Crystal  Space group  Functional  Result
ordered Mg₀.₇₅Cd₀.₂₅Te (114) surface  P-4m2  DFT (r2SCAN)  surface energy σ 0.36 J m⁻²
La₃S₆Sb  P6₃  DFT (r2SCAN)  total magnetic moment per atom 0.00 μ_B/atom